Calculated properties

Q: What does rev-vdW-DF2//r²SCAN+rVV10 give for initially bare Ru(0001), after adsorbing 15.9 Cl per nm² (0.76 nm² cell) (remark: a rebuilt layer, which a real surface needn't reach; r2SCAN+rVV10 missed its lab check on level shifts)?
A: The work function is 6.68 eV and the change in work function from the unmodified surface is 1.45 eV.

Q: What does PBEsol on rescaled r²SCAN geometries give for a freestanding (110) thin film (t = 0.67 nm) of tungsten (W) (space group Im-3m) (3-atomic-layer slab, ordered F adsorption on the top side at a coverage of 7 × 10¹⁴ atoms/cm²) (remark: this method missed its lab check on elements' work functions)?
A: The average work function of the top and bottom surfaces is 5.11 eV.

Q: What does rev-vdW-DF2 give for CH<sub>2</sub>CHCH<sub>2</sub> on Co(0001) (slab area 0.85 × 10⁻¹⁴ cm² per cell)?
A: The surface work function at 4.7 adsorbates/nm² is 3.63 eV, the mean atoms-in-molecules (Bader) net charge per adsorbate at 4.7 per square nanometre is -0.52 e, the surface work function at 5.9 adsorbates/nm² is 3.89 eV and the mean atoms-in-molecules (Bader) net charge per adsorbate at 5.9 per square nanometre is -0.43 e.

Task: estimate the rev-vdW-DF2 result for atomic oxygen overlayer on the iridium (211) surface (slab area 1.09 × 10⁻¹⁴ cm² per cell).
Answer: surface work function at 0.9 adsorbates/nm² 5.70 eV, mean atoms-in-molecules (Bader) net charge per adsorbate at 0.9 per square nanometre -0.75 e, surface work function at 3.7 adsorbates/nm² 6.24 eV, mean atoms-in-molecules (Bader) net charge per adsorbate at 3.7 per square nanometre -0.72 e, surface work function at 5.5 adsorbates/nm² 6.39 eV and mean atoms-in-molecules (Bader) net charge per adsorbate at 5.5 per square nanometre -0.72 e

Task: estimate the rev-vdW-DF2 result for NH<sub>2</sub>-covered Ru/Si-terminated RuSi(110) in the CsCl structure (slab area 0.97 × 10⁻¹⁴ cm² per cell).
Answer: surface work function at 8.2 adsorbates/nm² 2.77 eV, mean atoms-in-molecules (Bader) net charge per adsorbate at 8.2 per square nanometre -0.69 e, surface work function at 10.3 adsorbates/nm² 2.86 eV, mean atoms-in-molecules (Bader) net charge per adsorbate at 10.3 per square nanometre -0.64 e, surface work function at 12.3 adsorbates/nm² 3.08 eV and mean atoms-in-molecules (Bader) net charge per adsorbate at 12.3 per square nanometre -0.60 e

Q: What does rev-vdW-DF2 give for atomic N adlayer on Si-terminated TaSi<sub>2</sub>(10-12) (slab area 1.53 × 10⁻¹⁴ cm² per cell) (remark: the surface itself rearranges; may be far too high, as forms that rebuild the surface were set aside)?
A: The surface work function at 16.4 adsorbates/nm² is 5.44 eV and the mean atoms-in-molecules (Bader) net charge per adsorbate at 16.4 per square nanometre is -1.96 e.

Task: estimate the r²SCAN+rVV10 result for pseudomorphic Ti on clean cubic TaN(100) (1-ML overlayer) (remark: depends on the slab's thickness, as the crystal is unstable; a soft, vacancy-free slab, unlike the real crystal; the slab's layers can slide, which moves energies by 0.2 eV).
Answer: work function 3.79 eV, shortest bond from the contact layer to a substrate N atom 2.09 Å, Bader charge q per atom, first atomic layer 0.80 e, magnitude of the topmost atomic layer's Hirshfeld magnetic moment per atom (spin only) 0.73 μB and d-band center (ε<sub>d</sub>) of the topmost layer relative to E<sub>F</sub> 0.90 eV

Task: estimate the rev-vdW-DF2 result for the NO adlayer on the Si-terminated ZrSi<sub>2</sub>(021) surface (c < a < b) (slab area 0.92 × 10⁻¹⁴ cm² per cell) (remark: lies above a mixture of thinner and denser layers in rev-vdW-DF2).
Answer: surface work function at 3.3 adsorbates/nm² 4.75 eV and mean atoms-in-molecules (Bader) net charge per adsorbate at 3.3 per square nanometre -2.23 e

Task: estimate the PBEsol on rescaled r²SCAN geometries result for a freestanding (001) thin film (t = 2.34 nm) of titanium disilicide (TiSi<sub>2</sub>) (space group Fddd) (a < b < c, 11 atomic layers thick) (remark: this method missed its lab check on elements' work functions).
Answer: work function 3.68 eV

Task: estimate the rev-vdW-DF2 result for an adlayer of Me-amd on Ni(111) (0.85 nm² cell, Me-amd: N,N'-dimethylacetamidinate).
Answer: surface work function at 1.2 adsorbates/nm² 3.67 eV, mean atoms-in-molecules (Bader) net charge per adsorbate at 1.2 per square nanometre -0.39 e, surface work function at 2.4 adsorbates/nm² 2.91 eV, mean atoms-in-molecules (Bader) net charge per adsorbate at 2.4 per square nanometre -0.47 e, surface work function at 3.5 adsorbates/nm² 2.78 eV and mean atoms-in-molecules (Bader) net charge per adsorbate at 3.5 per square nanometre -0.49 e

Q: What does rev-vdW-DF2 give for an adlayer of atomic Pt on Si-terminated PtSi(011) (axes b < a < c) (slab area 1.58 × 10⁻¹⁴ cm² per cell) (remark: the surface itself rearranges; at best metastable in rev-vdW-DF2; may be far too high, as forms that rebuild the surface were set aside)?
A: The surface work function at 12.7 adsorbates/nm² is 5.60 eV and the mean atoms-in-molecules (Bader) net charge per adsorbate at 12.7 per square nanometre is -0.56 e.

Q: What does rev-vdW-DF2 give for an adlayer of MeCp on Hf/N-terminated HfN(100) (slab area 1.54 × 10⁻¹⁴ cm² per cell)?
A: The surface work function at 2.6 adsorbates/nm² is 3.01 eV, the mean atoms-in-molecules (Bader) net charge per adsorbate at 2.6 per square nanometre is -0.68 e, the surface work function at 3.2 adsorbates/nm² is 3.54 eV and the mean atoms-in-molecules (Bader) net charge per adsorbate at 3.2 per square nanometre is -0.63 e.

Task: estimate the rev-vdW-DF2 result for CH<sub>3</sub>O on Si-terminated t-WSi<sub>2</sub>(112) (slab area 1.24 × 10⁻¹⁴ cm² per cell) (remark: the surface itself rearranges).
Answer: surface work function at 5.6 adsorbates/nm² 3.88 eV, mean atoms-in-molecules (Bader) net charge per adsorbate at 5.6 per square nanometre -0.81 e, surface work function at 6.4 adsorbates/nm² 3.69 eV, mean atoms-in-molecules (Bader) net charge per adsorbate at 6.4 per square nanometre -0.82 e, surface work function at 7.2 adsorbates/nm² 3.50 eV and mean atoms-in-molecules (Bader) net charge per adsorbate at 7.2 per square nanometre -0.82 e

Q: What does r2SCAN give for a freestanding (100) thin film (t = 1.14 nm) of rhodium (Rh) (space group Fm-3m) (6 monolayers) (remark: this method missed its lab check on elements' work functions)?
A: The work function is 5.09 eV.

Task: estimate the rev-vdW-DF2 result for an adlayer of NH on Al/Rh-terminated RhAl(110) (1.01 nm² cell) (remark: the surface itself rearranges).
Answer: surface work function at 12.9 adsorbates/nm² 3.38 eV and mean atoms-in-molecules (Bader) net charge per adsorbate at 12.9 per square nanometre -1.20 e

Q: What does rev-vdW-DF2 give for Al/Sc-terminated Al<sub>3</sub>Sc(111) with an adlayer of Sc atoms (slab area 1.16 × 10⁻¹⁴ cm² per cell)?
A: The surface work function at 11.2 adsorbates/nm² is 3.78 eV and the surface work function at 13.8 adsorbates/nm² is 3.94 eV.

Q: What does PBEsol on rescaled r²SCAN geometries give for a freestanding (101) thin film (t = 1.19 nm) of molybdenum disilicide (MoSi<sub>2</sub>) (space group I4/mmm) (12-atomic-layer slab, Si-terminated on both sides, unrelaxed spacing of 0.99 Å to the subsurface Mo layer) (remark: this method missed its lab check on elements' work functions)?
A: The work function is 5.04 eV.

Task: estimate the r2SCAN result for a freestanding (100) thin film (t = 3.14 nm) of AlIr (space group Pm-3m) (21 atomic layers, symmetric Al termination) (remark: this method missed its lab check on elements' work functions; magnetic here, unlike the bulk, perhaps spuriously).
Answer: work function 4.22 eV

Q: What does r²SCAN+rVV10 give for epitaxial Ir strained to the in-plane lattice of Hf(0001) (2 atomic layers) (remark: the slab's magnetism may be an artefact)?
A: The work function is 5.17 eV, the shortest bond from the contact layer to a substrate Hf atom is 2.69 Å, the magnitude of the topmost atomic layer's Hirshfeld magnetic moment per atom (spin only) is 1.38 μB and the d-band center (ε<sub>d</sub>) of the topmost layer relative to E<sub>F</sub> is -1.59 eV.

Task: estimate the rev-vdW-DF2 result for an adsorbate layer of CH<sub>2</sub>CHCH<sub>2</sub> on CoSi<sub>2</sub>(111) with Si termination (slab area 1.12 × 10⁻¹⁴ cm² per cell) (remark: the surface itself rearranges; the thin slab's top layer has slid).
Answer: surface work function at 4.5 adsorbates/nm² 3.93 eV, mean atoms-in-molecules (Bader) net charge per adsorbate at 4.5 per square nanometre -1.01 e, surface work function at 5.4 adsorbates/nm² 3.93 eV, mean atoms-in-molecules (Bader) net charge per adsorbate at 5.4 per square nanometre -0.89 e, surface work function at 6.3 adsorbates/nm² 4.17 eV and mean atoms-in-molecules (Bader) net charge per adsorbate at 6.3 per square nanometre -0.82 e

Task: estimate the rev-vdW-DF2 result for the CH<sub>3</sub>/ScSi(010) adlayer (Sc/Si-terminated substrate, cell axes c < a < b) (slab area 1.16 × 10⁻¹⁴ cm² per cell) (remark: the surface itself rearranges; at best metastable in rev-vdW-DF2; the program warned about an electronic state).
Answer: surface work function at 12.0 adsorbates/nm² 4.48 eV and mean atoms-in-molecules (Bader) net charge per adsorbate at 12.0 per square nanometre -0.62 e

Task: estimate the r2SCAN result for a freestanding (100) thin film (t = 0.77 nm) of nickel monosilicide (NiSi) (space group Pnma) (12-atomic-layer slab, Si-terminated on both sides, unrelaxed spacing of 0.87 Å to the subsurface Ni layer, ordered F adlayer of 5.4 atoms/nm² on the top surface) (remark: this method missed its lab check on elements' work functions).
Answer: average work function of the top and bottom surfaces 5.45 eV

Q: What does RPBE on rescaled r²SCAN geometries give for a free-standing 0.76 nm diameter [0001] nanowire of MoP (space group P-6m2) (10 atoms per repeat, as Mo5P5) (remark: this method missed its lab check on elements' work functions)?
A: The work function is 4.16 eV.

Task: estimate the rev-vdW-DF2//r²SCAN+rVV10 result for initially unpassivated aluminum (100) surface with chlorine adsorbed to an areal density of 0.8 atoms/nm² (periodic surface cell, 1.27 nm² in area) (remark: r2SCAN+rVV10 missed its lab check on level shifts).
Answer: work function 4.50 eV and change in work function from the unmodified surface 0.06 eV

Q: What does r²SCAN+rVV10 give for pseudomorphic Ti on Au(100) (1 monolayer)?
A: The work function is 3.78 eV, the shortest bond from the contact layer to a substrate Au atom is 2.74 Å, the Bader charge q per atom, first atomic layer is 0.83 e, the magnitude of the topmost atomic layer's Hirshfeld magnetic moment per atom (spin only) is 1.95 μB and the d-band center (ε<sub>d</sub>) of the topmost layer relative to E<sub>F</sub> is 0.82 eV.

Task: estimate the r²SCAN+rVV10 result for epitaxial Cu strained to the in-plane lattice of Fe(110) (1-ML overlayer).
Answer: work function 4.53 eV, shortest bond from the contact layer to a substrate Fe atom 2.47 Å, Bader charge q per atom, first atomic layer -0.14 e, magnitude of the topmost atomic layer's Hirshfeld magnetic moment per atom (spin only) 0.13 μB and d-band center (ε<sub>d</sub>) of the topmost layer relative to E<sub>F</sub> -2.82 eV

Q: What does r²SCAN+rVV10 give for initially unpassivated copper (110) surface with sulfur adsorbed to an areal density of 1.4 atoms/nm² (periodic surface cell, 0.72 nm² in area) (remark: this method missed its lab check on level shifts)?
A: The work function is 4.75 eV and the change in work function from the unmodified surface is 0.20 eV.

Task: estimate the r²SCAN+rVV10 result for epitaxial Ru strained to the in-plane lattice of Ni(100) (1-ML overlayer).
Answer: work function 5.35 eV, shortest bond from the contact layer to a substrate Ni atom 2.57 Å, Bader charge q per atom, first atomic layer -0.05 e, magnitude of the topmost atomic layer's Hirshfeld magnetic moment per atom (spin only) 0.06 μB and d-band center (ε<sub>d</sub>) of the topmost layer relative to E<sub>F</sub> -1.87 eV

Q: What does r2SCAN give for a free-standing [100] NW (diameter 1.35 nm) of copper dialuminide (CuAl<sub>2</sub>) (space group I4/mcm) (Al<sub>40</sub>Cu<sub>20</sub> per period, 60 atoms in total) (remark: this method missed its lab check on elements' work functions; partly reconstructed from the ideal cut)?
A: The work function is 4.41 eV.

Task: estimate the r2SCAN result for a free-standing [100] NW (diameter 0.62 nm) of tantalum arsenide (TaAs) (space group I4<sub>1</sub>md) (Ta<sub>3</sub>As<sub>3</sub> per period, 6 atoms in total) (remark: this method missed its lab check on elements' work functions).
Answer: work function 4.21 eV

Task: estimate the rev-vdW-DF2 result for an adlayer of Cp on Si-terminated IrSi(011) (axes b < a < c) (slab area 1.57 × 10⁻¹⁴ cm² per cell).
Answer: surface work function at 2.5 adsorbates/nm² 4.36 eV, mean atoms-in-molecules (Bader) net charge per adsorbate at 2.5 per square nanometre -1.21 e, surface work function at 3.2 adsorbates/nm² 4.48 eV, mean atoms-in-molecules (Bader) net charge per adsorbate at 3.2 per square nanometre -0.95 e, surface work function at 3.8 adsorbates/nm² 4.55 eV and mean atoms-in-molecules (Bader) net charge per adsorbate at 3.8 per square nanometre -0.79 e

Q: What does r²SCAN+rVV10 give for epitaxial Ag strained to the in-plane lattice of Ti(0001) (1-ML overlayer) (remark: the slab's magnetism may be an artefact)?
A: The work function is 3.73 eV, the shortest bond from the contact layer to a substrate Ti atom is 2.84 Å, the magnitude of the topmost atomic layer's Hirshfeld magnetic moment per atom (spin only) is 0.00 μB and the d-band center (ε<sub>d</sub>) of the topmost layer relative to E<sub>F</sub> is -4.81 eV.